First-principles data

At the HSE06 on r2SCAN+rVV10 geometries level, monoclinic (P21/c) HfO2 (clamped to the polar phase's (001) plane at 0% biaxial strain, in its own lowest orientation) (remark: not checked against measurements) shows a theoretical VBM–CBM gap of 5.79 eV.

According to PBEsol + transition-state theory with r2SCAN vibrations, orthorhombic Ni₂Si (Pnma, #62) (Si excess of 0.2 at.%) (remark: the same calculation in r2SCAN missed its lab check on diffusion in compounds; a lower path may exist) has an E_a of the net-transport (non-tracer) diffusivity of Ni along b at 300 °C of 1.16 eV, a log10 of the mass-transport (non-tracer) diffusion coefficient of Ni along the b axis in cm²/s at 100 °C of -19.4, a log10 of the mass-transport (non-tracer) diffusion coefficient of Ni along the b axis in cm²/s at 300 °C of -13.8 and a log10 of the mass-transport (non-tracer) diffusion coefficient of Ni along the b axis in cm²/s at 400 °C of -12.3.

At the HISS level, C on Si's site next to interstitial H in β-Si3N4 (P63/m) (net spin 1 μB at charge -2 and 0 μB at charge -3, in a metastable form at charge -3) (remark: it has rearranged away from the named sites; one charge is never the lowest (negative U); such values missed their lab check) shows a PL band width W(0 K) for hole capture by the -3 state of 0.83 eV.

According to r2SCAN, an In atom (bonded to 5 O; 3.93 Å from the defect) at interstitial H (charge -1; as H on metal; nearest metals Zn at 1.6 Å, Zn at 1.8 Å, In at 2.7 Å, In at 2.7 Å and Zn at 3.2 Å) in InGaZnO₄ with an amorphous structure (remark: not checked against measurements; a learned potential made the glass; usually not the lowest form at this charge; includes a lasting rearrangement of the glass; without the cell's charged background, about 0.2 eV higher per unit of positive charge; with the core hole its sign may differ) has an initial-state ΔBE(In 1s) vs. the In mean in the defect-free film of -0.28 eV and a ΔE_B(In 1s, initial state) with respect to the same site in the defect-free cell of -0.09 eV.

At the rev-vdW-DF2//r2SCAN+rVV10 level, the reaction OH* + triazole → C2H2N3* + H2O (triazole = 1,2,4-triazole) on amorphous Al2O3 with 7.2 OH per nm² (1.11 nm² cell) (remark: not checked against measurements; one patch of a glass that a learned potential made; other bonds change too; the slab has a lower form) shows a ΔE_rxn (separated reactants → adsorbed products) of -0.36 eV, an overall reaction energy, separated reactants to separated products of 0.32 eV and a desorption energy of the gaseous by-product of 0.67 eV.

According to r2SCAN, an In atom (bonded to 4 O and 1 H; to 5 O without the defect; 2.14 Å from the defect) at an O vacancy holding two H (charge +2; as one H on metal and a hydroxyl; the missing O was bonded to 4 In; nearest metals In at 2.1 Å, In at 2.2 Å, In at 2.7 Å, In at 3.1 Å and In at 3.5 Å) in a-InZnO (In:Zn = 2:1) (remark: such values missed their lab check, which had only other elements; a learned potential made the glass) has a nuclear quadrupole interaction constant C_Q(¹¹⁵In) of -171 MHz and a η (EFG) of 0.23.

At the r2SCAN level, slip by 1/6[11-2] on (111) in TiAl (P4/mmm) (under 2% compressive biaxial strain in the plane) (remark: not checked against measurements; a lower, probably false magnetic state was set aside) shows an unstable stacking energy, atoms relaxed only perpendicular to the fault plane of 333 mJ/m², a u_max/u_slip on the γ-line, with relaxation only perpendicular to the slip plane of 0.65 and a generalised stacking fault energy at complete slip, with relaxation restricted to the normal direction of 216 mJ/m².

According to ωB97M-V/SMD//B3LYP-D4, the cleavage by aqueous HF of the Si–O bond in the PSG cluster model Si(OH)₃-OPO(OH)₂ (3 additional explicit water molecules, 1 M etchant, associative mechanism) (remark: this method missed its lab check) has a ΔG‡ component at 25 °C from the electronic energy in vacuum of 19.3 kJ/mol, a solvation contribution to the Gibbs free energy of activation (implicit solvent, 25 °C) of 5.8 kJ/mol, a zero-point vibrational energy (ZPVE) contribution to the Gibbs energy of activation at 25 °C of 6.5 kJ/mol, a thermal contribution to the activation enthalpy (excluding zero-point energy) at 25 °C of -3.3 kJ/mol and a -TΔS term in the Gibbs free energy barrier at 25 °C of 5.9 kJ/mol.